1. monoclinic hafnium oxide, Si_Hf center, charge +1, C1 symmetry: HSE06 at r2SCAN's lattice ⟨d(Si–O)⟩ over 3 O neighbors of the defect Si 1.736 Å